Simulation summary

HSE06 hybrid DFT predicts that the Zr-C pair (Zr_Hf–C_O) in monoclinic hafnia (P21/c, no. 14) (charge +3, spin 1/2, on the O site with 3 Hf at a mean 2.08 Å, about C1 symmetry, nucleus: O with 1 C at 1.40 Å and 3 Hf at 2.19 to 2.60 Å, 1.4 Å from the atom with the most spin) has a ¹⁷O isotropic hyperfine coupling constant of -10.7 MHz, a uniaxial hyperfine constant b of the oxygen-17 nucleus (A∥ = a + 2b) of -15.6 MHz, a nuclear quadrupole coupling constant of ¹⁷O of -7.98 MHz, an EFG asymmetry (Vxx − Vyy)/Vzz of 0.62, a site spin magnetisation (Voronoi-cell integration) of 0.095 electrons and a s contribution to the site's PAW-sphere spin magnetisation of 0.002 electrons.

HSE06 hybrid DFT predicts that the vacancy-Y pair (Vac_O–Y_Al) in alpha-aluminum oxide (charge +1, spin 1/2, about C1 symmetry, nucleus: O with 4 Al at 1.87 to 1.96 Å, 3.29 Å from the atom with the most spin) has a ¹⁷O isotropic hyperfine coupling constant of -31.4 MHz, a uniaxial hyperfine constant b of the oxygen-17 nucleus (A∥ = a + 2b) of -5.94 MHz, a nuclear quadrupole coupling constant of ¹⁷O of 2.22 MHz, an EFG asymmetry (Vxx − Vyy)/Vzz of 0.47, a site spin magnetisation (Voronoi-cell integration) of 0.051 electrons and a s contribution to the site's PAW-sphere spin magnetisation of 0.004 electrons.